compound, functional, remark, electron barrier [eV], hole barrier [eV]
Pd(001)/GaAs(001) interface, HSE06 hybrid DFT, an idealized interface; the same calculation in r2SCAN failed its lab check on Si and Ge, 0.79, 0.56